Computed values

crystal; space group; case; functional; remark; electron affinity (EA) [eV]; experiment
ordered GaSe0.5S0.5; P3m1, #156; nanosheet, layer number N = 1; HSE06@PBE; doubtful; 3.49; -
CuPt-type In0.5Ga0.5P(11-20) surface; -; film thickness 4.0 Å; r²SCAN; -; 3.58; -
YLuCl6; -; Te at the Cl position in a sheet, 1 in every 24 substituted; GGA-PBEsol; -; 5.86; -
β-Si3N4; P63/m; (0001) surface, 5.8 Å film; GGA-PBEsol; -; 3.89; Si3N4 (amorphous): electron affinity = 2 eV